[DFT-r2SCAN] NiAgAl2 (R3m): lowest optical phonon frequency at Γ (imaginary shown as negative) = 75.53 cm^-1
[DFT-r2SCAN] Cs₃RbAs₄H₄ (P1), under an applied pressure of 1 GPa: lowest optical phonon frequency at Γ (imaginary shown as negative) = 40.02 cm^-1
[DFT-PBEsol] Li₂Ta₂SeS₃ (P3m1), [11̄00] axis strained by +1.5%, remaining dimensions unchanged: lowest optical phonon frequency at Γ (imaginary shown as negative) = 43.59 cm^-1, average electronic part of the relative permittivity = 11.88, orientationally averaged refractive index in the long-wavelength limit = 3.446
[DFT-HSE06] Ba₃CoN₂O (P4/mmm): lowest optical phonon frequency at Γ (imaginary shown as negative) = 23.42 cm^-1
[SevenNet-l3i5 (machine-learned potential)] Pd₆In₃Mg₂Ga (Cmmm) (remark: doubtful: it relaxed to a cell whose proportions differ from the given one's by over 8%): lowest optical phonon frequency at Γ (imaginary shown as negative) = 21.30 cm^-1
[DFT-PBEsol] Y₃ScO₆ (R3̄), under uniaxial strain of -1% in the [112̄0] direction: lowest optical phonon frequency at Γ (imaginary shown as negative) = 105.2 cm^-1, average electronic part of the relative permittivity = 4.195, orientationally averaged refractive index in the long-wavelength limit = 2.048
[DFT-PBEsol] Ga₂S₂Se (Cc), (001) biaxial strain, ε∥ = -3%, ε⊥ = 0: lowest optical phonon frequency at Γ (imaginary shown as negative) = 59.43 cm^-1
[DFT-PBEsol] CuAl2-type iron digermanide, [001] axis strained by -2.4%, remaining dimensions unchanged: lowest optical phonon frequency at Γ (imaginary shown as negative) = 154.4 cm^-1
[PET-OMAD-S (machine-learned potential)] RuSn₂ (I4/mcm), biaxially strained by -2% in the (110) plane: lowest optical phonon frequency at Γ (imaginary shown as negative) = 83.61 cm^-1
[MACE-MPA-0 (machine-learned potential)] HgAlSeBr (Cm) (remark: doubtful): lowest optical phonon frequency at Γ (imaginary shown as negative) = 12.92 cm^-1
[DFT-HSE06] BaFeRhP2 (I-4m2): lowest optical phonon frequency at Γ (imaginary shown as negative) = 86.97 cm^-1
[DFT-PBEsol] CuCd₂GaSe₄ (I4̄): lowest optical phonon frequency at Γ (imaginary shown as negative) = 46.40 cm^-1
[DFT (LDA)] NbAu2 (P6/mmm), at 8 GPa: lowest optical phonon frequency at Γ (imaginary shown as negative) = 37.20 cm^-1
[DFT-PBEsol] Hf₂RuPd (P4/mmm): lowest optical phonon frequency at Γ (imaginary shown as negative) = 86.03 cm^-1
[DFT-HSE06] CsAuS₃ (C2/c): lowest optical phonon frequency at Γ (imaginary shown as negative) = 15.43 cm^-1
[DFT-PBEsol] Mg₂Pb₃S₃Se₂ (R3̄m), biaxially strained by +1% in the (101̄0) plane: lowest optical phonon frequency at Γ (imaginary shown as negative) = 34.78 cm^-1